DFT results

compound  space group  case  functional  result
Fe$_3$C$_4$ (iron carbide)  Fd$\bar{3}$m  cell parameters taken from Fe$_3$O$_4$  DFT-PBEsol  mean NN distance 1.907 Å; average distance from the C site to its 4 nearest neighbors 1.999 Å
hafnium monocarbide  Fm$\bar{3}$m  cell parameters taken from TaC  DFT-PBE  mean NN distance 2.239 Å; average distance from the Hf site to its 6 nearest neighbors 2.239 Å